Simulation summary

Calculations on a Ga atom (bonded to 4 O at 1.81 to 1.86 Å) in non-crystalline In–Ga–Zn oxide with [In]:[Ga]:[Zn] = 3:2:1 (melt-quench model no. 3, without defects) with LAK on r2SCAN geometries (remark: such values missed their lab check; a learned potential made the glass) yield a ⁷¹Ga quadrupole coupling constant (C_Q) of -12.3 MHz.

With DFT-r2SCAN, we obtain for a Ga atom (bonded to 5 O; 3.73 Å from the defect) at an O vacancy (charge +2; the missing O was bonded to 3 Ga; nearest metals Ga at 2.4 Å, Ga at 2.5 Å, Ga at 2.7 Å, Ga at 3.1 Å and Ga at 3.7 Å) in amorphous Ga₂O₃ (a-Ga₂O₃) (remark: such values missed their lab check; a learned potential made the glass; includes a lasting rearrangement of the glass) a ⁷¹Ga quadrupole coupling constant (C_Q) of -14.4 MHz and a η (EFG) of 0.42.